{"compound": "clean Si(100)-p(2×2) with buckled dimers", "system": "one impact of a neutral 35 eV Ar atom, incident along the normal, on a line that passes 1.79 Å from Si at the top and 0.84 Å from Si 1.4 Å below the top, slab at 0 K", "method": "r2SCAN molecular dynamics", "remark": "one trajectory, not a mean", "greatest depth of the Ar (below the host's highest atom, negative above it) [Å]": 1.65, "closest approach of the projectile to any Si atom [Å]": 1.62, "greatest recoil energy of any of the slab's Si atoms [eV]": 7.02}
{"compound": "(0001) face of graphite", "system": "one impact of a neutral 14 eV Ar atom, 60° off normal, 0 K slab, initial line of flight 1.38 and 1.31 Å from two outermost-layer C atoms", "method": "r2SCAN molecular dynamics", "remark": "one trajectory, not a mean", "greatest depth of the Ar (below the host's highest atom, negative above it) [Å]": -1.91, "closest approach of the projectile to any C atom [Å]": 2.18, "greatest recoil energy of any of the slab's C atoms [eV]": 0.65}